DFT results

At the r2SCAN+D3(BJ) level, Ag<sub>2</sub>BC<sub>11</sub>F<sub>10</sub> (No. 8) (large pair separation) (remark: doubtful) shows a total spin moment per cell of 0.000 μB.

According to DFT-PBEsol, Sr<sub>3</sub>FeN<sub>3</sub> (No. 176) has an electronic density of states near the Fermi level (within about 0.4 eV) of 0.381 states/eV per atom and a largest single-site spin moment (m<sub>max</sub>) of 1.446 μB.

At the DFT-r2SCAN level, the point defect Ni<sub>W</sub> in WO<sub>3</sub> (tungstia) (No. 221) (1 of 8 replaced) shows an energy of substitution of 10.88 eV.

According to DD-RSH-CAM, TlLaInCuCl<sub>6</sub> (No. 146) has a median energy of optical excitations of 8.604 eV.

At the HISS level, a (100) surface slab of V<sub>2</sub>MoAu (~9 Å thick, indexed on the ordered crystal's axes) shows a theoretical E<sub>gap</sub> of 0.00 eV.

According to TM, the point defect Vac<sub>Ga</sub><sup>0</sup> (next to 1 N) in Ga<sub>3</sub>N<sub>2</sub>P (No. 156) (24-atom simulation cell) has an electronic density of states near the Fermi level (within about 0.4 eV) of 0.184 states/eV per atom.

At the HSEsol level, the (111) surface of L12 PtNi3 (Pm-3m) (8.3 Å film) shows an electronic density of states near the Fermi level (within about 0.2 eV) of 0.354 states/eV per atom, a spin polarisation in the vicinity of the Fermi level of 3.64 % and a largest single-site spin moment (m<sub>max</sub>) of 1.141 μB.

According to DFT-r2SCAN, WS<sub>3</sub> (tungsten(VI) sulfide) (No. 129) has an elastic constant C<sub>11</sub> of 104.8 GPa, an elastic constant C<sub>12</sub> of 48.86 GPa, an elastic constant C<sub>13</sub> of 5.13 GPa, an elastic constant C<sub>33</sub> of 12.44 GPa and an elastic constant C<sub>44</sub> of 0.11 GPa.